Calculated properties

Pd (Fm-3m), Ni substituting for Pd, 1 in 27
functional: DFT (PBEsol)
a-axis length: 3.866 Å
average nearest-neighbor distance at the 12-coordinate dopant site: 2.706 Å
relative change in volume per atom: -0.889 %

ordered GeTe₀.₂₅S₀.₇₅, 2D sheet
functional: SCAN
remark: doubtful: it includes the strain energy of another functional's geometry
ΔE_mix vs. isostructural 2D GeS and 2D GeTe: 34.13 meV/atom